[DD-RSH-CAM] γ-InSe [R3m, No. 160], Au substituting for In (Au_In) (site 2 of 2), 7.14% Au doping: theoretical gap between filled and empty levels = 0.944 eV
[DFT (PBEsol)] intermetallic Cs₃RbHg₂Sn₂ [Pm, No. 6], neutral Sn-site vacancy (V_Sn) (site 2 of 2), simulation box of 32 atoms: theoretical gap between filled and empty levels = 0.000 eV
[HSE06 hybrid DFT] SrCaAuN (strontium calcium gold nitride) [P2₁/m, No. 11], Ba substituting for Ca (Ba_Ca), 1 out of 8: theoretical gap between filled and empty levels = 0.000 eV
[HISS] scrutinyite-type SnO2, Re substituting for Sn, 1 in 8: theoretical gap between filled and empty levels = 2.577 eV, net spin moment of the cell = 3 μB
[DFT (PBEsol)] Hg₆SSe₂Te₃ [P1, No. 1], P substituting for Te (P_Te) (site 1 of 3), 1 out of 9: theoretical gap between filled and empty levels = 0.000 eV
[HSE06 hybrid DFT] Li₂HgBr₄ (lithium mercury bromide) [P4̄2m, No. 111], neutral Br-site vacancy (V_Br), simulation box of 28 atoms: theoretical gap between filled and empty levels = 1.006 eV, net spin moment of the cell = 1 μB, largest spin moment on one atom = 0.343 μB
[HSE06 hybrid DFT] M-type TaGdO₄ [C2/c, No. 15], Rh substituting for Ta (Rh_Ta), 1 out of 4: theoretical gap between filled and empty levels = 1.664 eV, net spin moment of the cell = 30 μB, largest spin moment on one atom = 6.941 μB
[DD-r2SCANH] FrOsF6 [R-3], neutral Li interstitial, 24-atom cell: theoretical gap between filled and empty levels = 2.341 eV, net spin moment of the cell = 8 μB, largest spin moment on one atom = 1.849 μB
[M06-SX] Cu₂AgPS₄ [Pmn2₁, No. 31], Pd substituting for Cu (Pd_Cu), 25% Pd doping: theoretical gap between filled and empty levels = 1.449 eV, net spin moment of the cell = 0.999 μB, largest spin moment on one atom = 0.607 μB
[AM05] ordered Ge₀.₅Si₀.₅O₂ [Cmmm, No. 65], As substituting for O (As_O) (next to 2 Ge and 1 Si), 1 out of 32: theoretical gap between filled and empty levels = 0.614 eV
[HSE06 hybrid DFT] CdSnAsSb [I212121], neutral Sb interstitial, 32-atom cell: theoretical gap between filled and empty levels = 0.000 eV
[HISS] Rb₂SeCl₆ [Fm3̄m, No. 225], neutral Rb interstitial (Rbᵢ), simulation box of 36 atoms: theoretical gap between filled and empty levels = 1.926 eV, net spin moment of the cell = 1 μB, largest spin moment on one atom = 0.464 μB
[WC] ZB InP, Re substituting for In (Re_In), 1 out of 16: theoretical gap between filled and empty levels = 0.190 eV
[HSE06 hybrid DFT] ordered InP₀.₇₅Sb₀.₂₅ [P1, No. 1], Ge substituting for Sb (Ge_Sb) (site 1 of 2), 1 out of 4: theoretical gap between filled and empty levels = 0.000 eV
[HISS] scheelite-type VLuO₄ [I4₁/a, No. 88], Pt substituting for vanadium (Pt_V), 1 out of 4: theoretical gap between filled and empty levels = 1.965 eV, net spin moment of the cell = 1 μB, largest spin moment on one atom = 0.419 μB
[HSE06 hybrid DFT] α-WO₃ [P4/ncc, No. 130], Ru substituting for W (Ru_W), 1 out of 8: theoretical gap between filled and empty levels = 0.830 eV, net spin moment of the cell = 1.99 μB, largest spin moment on one atom = 1.160 μB